| formula | functional | remark | result |
|---|---|---|---|
| tungsten digermanide–silicon(111) interface | r²SCAN | - | interfacial energy per unit area (γ_int) 1.00 J m⁻² |
| molybdenum trioxide (100)/RuAl2(001) | r2SCAN+rVV10 with HSE06 band edges | - | ΔE_v (MoO3 relative to RuAl2) -3.40 eV; ΔE_c (MoO3 relative to RuAl2) -0.79 eV |
| crystalline Ir3Be on amorphous Al2O3 | r2SCAN with HSE06 band edges | a learned potential made the glass; doubtful | Schottky barrier height for holes 3.667 eV |
| platinum silicide (101)/InGaP2(112) [zincblende (110)] | r2SCAN+rVV10 | this method failed a lab check: work of separation | ideal work of separation 1.68 J m⁻² |
| ruthenium monosilicide (110)/RbDyS2(10-11) | r2SCAN+rVV10 with HSE06 band edges | 4f levels left out | ΔE_v (RuSi relative to RbDyS2) 2.05 eV; ΔE_c (RuSi relative to RbDyS2) -0.40 eV |
| Pt3In–In2AsP(001) interface | r²SCAN | - | interfacial energy per unit area (γ_int) 0.14 J m⁻² |
| lanthanum disilicide–AlGaAs2(001) interface | r²SCAN | - | interfacial energy per unit area (γ_int) -0.01 J m⁻² |
| a-Hf0.8Sr0.2O1.8/gallium nitride interface | r²SCAN | a learned potential made the glass | mass density of the insulator 7.828 g/cc; relative permittivity of the insulating film at optical frequencies 3.767 |